First-principles data

crystal	case	functional	remark	result
Ga-substituted In2O3 (Ia-3, 6.25% of the In sublattice, dopant concentration 1.9×10²¹ cm⁻³)	periodic array of neutral dopants, site beside 6 O, at the undoped r2SCAN lattice, a competing form, moved to the site beside 6 O, site symmetry 2	r2SCAN meta-GGA	not checked against measurements	energy relative to the preferred form with site symmetry -3 0.11 eV; mean Ga nearest-neighbour bond length 2.070 Å; shortest nearest-neighbour bond length at the gallium atom 2.001 Å; longest Ga nearest-neighbor bond length 2.138 Å; distance of Ga from the ideal lattice position 0.01 Å
In2O3 (Ia-3) with Al on 3.12% of the In sites (9.5×10²⁰ cm⁻³)	periodic array of neutral dopants, site beside 6 O, at the undoped r2SCAN lattice, a competing form, moved to the site beside 6 O, site symmetry 2	r2SCAN meta-GGA	not checked against measurements	energy relative to the preferred form with site symmetry -3 0.22 eV; mean Al nearest-neighbour bond length 2.007 Å; shortest nearest-neighbour bond length at the aluminum atom 1.943 Å; longest Al nearest-neighbor bond length 2.066 Å; distance of Al from the ideal lattice position 0.00 Å